Simulation summary

When the reaction F* + H* → HF(g) (recombinative desorption) at two top atoms that face each other across a trough (Si-F and Si-H) on otherwise hydrogen-terminated Si(110) surface (1.25 nm² supercell) is calculated with r2SCAN+rVV10 (remark: this method missed its lab check on barriers; a spin crossing wasn't calculated; no saddle was found), the activation barrier is 3.31 eV and the overall barrier (largest rise from any state to a later one, desorption included) is 3.31 eV. When the reaction Li* + F* + N2H4(g) → Li vacancy + LiF(N2H4)(g) at a top Li atom (originally bonded to 5 F) on LiF(100) (1.18 nm² cell) is calculated with r2SCAN+rVV10 (remark: not checked against measurements), the overall reaction energy per atom removed is 3.13 eV. We ran r²SCAN on an In atom (bonded to 5 O; 3.99 Å from the defect) at interstitial H (charge -1; as H on metal; nearest metals In at 2.0 Å, In at 2.1 Å, In at 2.1 Å, In at 2.4 Å and In at 4.0 Å) in indium gallium oxide (amorphous, 3 In per 1 Ga) (remark: not checked against measurements; a learned potential made the glass; usually not the lowest form at this charge; without the cell's charged background, about 0.2 eV higher per unit of positive charge; with the core hole its sign may differ) and found that its initial-state In 1s binding-energy shift (relative to its element's mean in the defect-free film) is -0.39 eV and its initial-state In 1s binding-energy shift (relative to the same atom without the defect) is -0.13 eV. We ran RPBE//r2SCAN+rVV10 on the reaction BCl2* → BCl* + Cl* (decomposition of an adsorbed fragment; the group's Cl moves to a surface Si atom that is two bonds from its site, and its B atom bonds to a surface Ge atom that is two bonds from its site) at the two atoms of one dimer (Si-BCl2 and Si-Cl) on Si$_{0.5}$Ge$_{0.5}$(001)-(2×1) at the Si in-plane lattice parameter (ε = −2.0%), otherwise clean (2.36 nm² supercell) (remark: not checked against measurements; one random arrangement of the alloy) and found that its reaction energy (to the product, at the best site found) is 0.21 eV.